First-principles data

crystal	space group	functional	remark	CaTiSeO6–CaSiSeO6 mixing energy (P312 endmembers as reference) [meV per atom]
Ca2TiSiSe2O12	#5	MS1	doubtful: it includes the strain energy of another functional's geometry	5.894